formula  space group  case  method  result
Sc$_2$MoC$_2$N  P6$_3$/mmc  -  PBEsol  density 5.68 g/cm³; states at Fermi level 0.51 per eV per atom
In$_2$N  P3m1  -  r2SCAN+rVV10  net magnetic moment 0.00 μB per atom
VMoH3  P4/nmm  -  r²SCAN  net magnetic moment 0.00 μB per atom
HgInGaTe$_4$  I$\bar{4}$  -  r2SCAN with spin-orbit coupling  share of the conduction edge's spins on one axis in r2SCAN 50 %; overall share of the conduction edge's spins on one axis in r2SCAN 50 %; valley splitting of the valence edge in r2SCAN 0.000 meV
BaCdTe$_2$  Pnma  temperature: 300, bands: hse06, doping: 19  Boltzmann transport at a constant relaxation time (r2SCAN's bands fitted to HSE06's, with spin-orbit coupling)  Seebeck coefficient with 10¹⁹ electrons per cm³ at 300 K from the bands alone -154 μV/K; conductivity mass with 10¹⁹ electrons per cm³ at 300 K 0.32 mₑ; complexity factor with 10¹⁹ electrons per cm³ at 300 K 0.9; peak power factor with electrons at 300 K for 10 fs 2.9 μW/(cm K²); peak power factor with electrons at 300 K for 10 fs along the best axis 4.4 μW/(cm K²); ratio of the best axis's peak power factor with electrons at 300 K to the worst axis's at that doping 2.2
RbMgAs  P4/nmm  -  r2SCAN+rVV10  net magnetic moment 0.00 μB per atom
PtZn$_4$Tl$_6$S$_4$  P3m1  -  r²SCAN  density 8.37 g/cm³; energy above competing phases 128 meV/atom; cohesive energy 2.83 eV/atom; states at Fermi level 0.25 per eV per atom
Tl2I3Br  C2/m  -  r²SCAN  electronic permittivity 6.58
tetrarooseveltite (bismuth orthoarsenate)  -  -  PBEsol  theoretical least direct gap 3.05 eV
rhenium(IV) oxide  C2/c  -  r²SCAN  largest atomic moment 0.40 μB; magnetisation 0.00 T; lead of parallel spins over the best other order -39 meV per magnetic atom
RbMoO2N  Cm  -  r²SCAN  formation energy -1.59 eV per atom
double perovskite Ba$_2$YSbO$_6$  Fm$\bar{3}$m  -  r²SCAN  net magnetic moment 0.00 μB per atom